r²SCAN run on GeSi2C2Sn (I-4m2), Ga substituting for Ge, 1 in 5 finished: N(E) within ~0.4 eV of EF = 0.184 states/eV per atom
rev-vdW-DF2 run on MoTiSe4 (P-6m2) finished: N(E) within ~0.4 eV of EF = 0.281 states/eV per atom
r²SCAN+D3(BJ) run on MoW3Te8 (Pm) finished: N(E) within ~0.4 eV of EF = 0.240 states/eV per atom
r²SCAN run on SnVS3Se (P21/m) finished: N(E) within ~0.4 eV of EF = 0.492 states/eV per atom, spin polarization near the Fermi level = 58.55 %, maximum local spin moment = 1.298 μ_B
r²SCAN run on Si2CGe (Pmc21), neutral antisite Ge on the Si sublattice (GeSi) (site 1 of 2), 32 atoms per supercell finished: N(E) within ~0.4 eV of EF = 0.078 states/eV per atom
r²SCAN run on BaFe2S3 (Cmcm) (remark: doubtful) finished: N(E) within ~0.4 eV of EF = 0.506 states/eV per atom
GFN1-xTB (tight binding) run on 3R-NbS2, Sb replacing Nb (SbNb), doped with 14.3% antimony (remark: doubtful: it relaxed to a cell whose proportions differ from the given one's by over 8%) finished: N(E) within ~0.4 eV of EF = 0.690 states/eV per atom
rev-vdW-DF2 run on MoTaS2Se2 (P-6m2), Bi replacing Ta (BiTa), on 1 of 4 sublattice sites finished: N(E) within ~0.4 eV of EF = 0.294 states/eV per atom
GGA-PBEsol run on NbZr2N3 (P-3m1) finished: N(E) within ~0.4 eV of EF = 0.356 states/eV per atom
GGA-PBEsol run on Nb3CP2 (R32), neutral interstitial O atom (O_i), 24 atoms per supercell finished: N(E) within ~0.4 eV of EF = 0.467 states/eV per atom
GGA-PBE run on ordered Ge0.5Si1.5C3 (Cm) finished: N(E) within ~0.4 eV of EF = 0.170 states/eV per atom
GGA-PBEsol run on TlMgLi2 (Fm-3m), Zn replacing Tl (ZnTl), doped with 6.25% zinc (remark: doubtful) finished: N(E) within ~0.4 eV of EF = 0.287 states/eV per atom